Computed values

HSE06 run on Sc2HfNiCu2Al3 [Cm], neutral nickel antisite on the copper site, simulation box of 27 atoms finished: density of states within about 0.4 eV of the Fermi energy = 0.394 states/eV per atom
HSE12s run on Bi3InSe6 [Cmc21], (110) surface, 8.9 Å film finished: calculated direct band gap = 2.160 eV
rMS-RPBEl run on NaInGe2O6 pyroxene, phosphorus incorporated on the oxygen sublattice (2-fold site), on 1 of 24 sublattice sites (remark: doubtful: it includes the strain energy of another functional's geometry) finished: substitution energy E_sub = 4.78 eV
HSE06 run on CsCeS2 [R-3m], (11-20) surface, 4.2 Å film finished: largest on-site spin moment = 0.982 Bohr magnetons
HSE12s run on calcium zirconium trioxide (CaZrO3) [R-3], (0001) face, slab thickness = 10.1 Å finished: calculated direct band gap = 4.951 eV
HSE06 run on (11-20)-oriented Mo4InGeC2 surface [P-6m2], slab thickness = 4.7 Å finished: electron work function = 4.07 eV
PET-OMat-S (machine-learned potential) run on Cs2NaFeH6 [P-3m1] finished: elastic constant C44 = 5.69 GPa, Poisson's ratio ν_H in the Hill approximation = 0.229, longitudinal sound speed in the polycrystalline material = 2.921 km/s, v_t (polycrystal) = 1.731 km/s, θ_D from elastic constants = 213.1 K
r²SCAN+D3(BJ)-ATM run on Pt3Sn2 [Cmcm], neutral tin-site vacancy (8-fold site), Pt-rich case, periodic cell with 30 atoms finished: E_f = 1.25 eV
r2SCAN run on (001)-oriented NbPtSi surface [Pnma], slab thickness = 7.4 Å finished: electron work function = 4.46 eV
HSE06 run on NbMoAs3 [Cm] (remark: doubtful: it includes the strain energy of another functional's geometry) finished: energy relative to the composition-weighted average of Mo2As3 and Nb2As3 in their C2/m forms = 4.397 meV per atom
AM05 run on BaLaPd2Ga2 [P-3m1] finished: density of states within about 0.4 eV of the Fermi energy = 0.830 states/eV per atom
SCAN+rVV10 run on YAgIn5 [P4/mmm], Zn substituting for In (12-fold site), 1 in 20 finished: density of states within about 0.4 eV of the Fermi energy = 0.377 states/eV per atom
r2SCAN run on (11-20)-oriented Ba2AuN surface [R3m], slab thickness = 4.0 Å finished: specific surface energy = 0.32 J m-2
LDA run on scheelite-type yttrium vanadate [I4_1/a], cadmium incorporated on the yttrium sublattice, on 1 of 4 sublattice sites (remark: doubtful) finished: net spin magnetization integrated over the cell = 0.000 Bohr magnetons, largest on-site spin moment = 0.000 Bohr magnetons
HSE06 run on (001)-oriented InSnSe3 surface [P-1], slab thickness = 7.2 Å finished: VBM depth below vacuum = 5.47 eV
MS0 run on Sc4BiTeSe2 [I-4m2] (remark: doubtful: it includes the strain energy of another functional's geometry) finished: energy relative to the composition-weighted average of Sc4BiTe3 and Sc4BiSe3 in their I4/mmm forms = 11.76 meV per atom